{"compound": "Ba2Zn2Bi2O", "space_group": "P63/mmc", "method": "r2SCAN+rVV10", "F_vib(50 K) [meV per atom]": 23, "F_vib(100 K) [meV per atom]": 17, "F_vib(200 K) [meV per atom]": -10, "F_vib(298 K) [meV per atom]": -48, "F_vib(600 K) [meV per atom]": -207, "F_vib(1000 K) [meV per atom]": -479}
{"compound": "tetragonal silver scandium gallium selenide (Ag₂ScGaSe₄)", "space_group": "I-4, no. 82", "method": "r2SCAN+rVV10", "F_vib(50 K) [meV per atom]": 24, "F_vib(100 K) [meV per atom]": 17, "F_vib(200 K) [meV per atom]": -11, "F_vib(298 K) [meV per atom]": -49, "F_vib(600 K) [meV per atom]": -211, "F_vib(1000 K) [meV per atom]": -484}
{"compound": "rhombohedral thallium terbium selenide (TlTbSe₂)", "space_group": "R-3m, no. 166", "method": "r2SCAN+rVV10", "F_vib(50 K) [meV per atom]": 17, "F_vib(100 K) [meV per atom]": 9, "F_vib(200 K) [meV per atom]": -22, "F_vib(298 K) [meV per atom]": -65, "F_vib(600 K) [meV per atom]": -241, "F_vib(1000 K) [meV per atom]": -534}
{"compound": "orthorhombic barium aluminum oxide (Ba₃AlO₄)", "space_group": "Pnma, no. 62", "method": "r2SCAN", "F_vib(50 K) [meV per atom]": 50, "F_vib(100 K) [meV per atom]": 46, "F_vib(200 K) [meV per atom]": 30, "F_vib(298 K) [meV per atom]": 4, "F_vib(600 K) [meV per atom]": -113, "F_vib(1000 K) [meV per atom]": -326}